Computed values

We ran r2SCAN+SOC on CaHO2V (P4/mmm) (remark: not the ground state; doubtful) and found that its electronic DOS in a window of about ±0.2 eV centered on the Fermi energy is 0.389 states/eV per atom.
We ran LDA on CaLu2NSb (P4/mmm) and found that its electronic DOS in a window of about ±0.2 eV centered on the Fermi energy is 0.766 states/eV per atom.
When LaZnSi (P4/nmm) (on the lattice of LaZnAl) is calculated with revTPSS, the electronic DOS in a window of about ±0.2 eV centered on the Fermi energy is 0.872 states/eV per atom.
When GeSiTi2Zr2 (P4mm) is calculated with OFR2, the electronic DOS in a window of about ±0.2 eV centered on the Fermi energy is 0.854 states/eV per atom.
We ran BEEF-vdW on Ag2BLi6 (Fm-3m) and found that its electronic DOS in a window of about ±0.2 eV centered on the Fermi energy is 0.422 states/eV per atom.
We ran GGA-PBEsol on SrCu3 (R-3m) and found that its electronic DOS in a window of about ±0.2 eV centered on the Fermi energy is 0.408 states/eV per atom, its average electron speed at the Fermi level is 6.407 10⁵ m/s, its VRH shear modulus G is 27.52 GPa, its VRH Young's modulus is 71.92 GPa, its elastic constant C11 is 144.4 GPa and its elastic constant C12 is 58.53 GPa.
When AlBaCu2 (R-3m) (+1.5% uniaxial strain along [0001]) is calculated with HSE06, the electronic DOS in a window of about ±0.2 eV centered on the Fermi energy is 0.444 states/eV per atom, the average electron speed at the Fermi level is 6.652 10⁵ m/s, the strain energy E_s is 1.298 meV/atom and the uniaxial stress (+ tensile, − compressive) is 1.252 GPa.
We ran r2SCAN+SOC on BaPdN (P42/mmc) and found that its electronic DOS in a window of about ±0.2 eV centered on the Fermi energy is 0.421 states/eV per atom.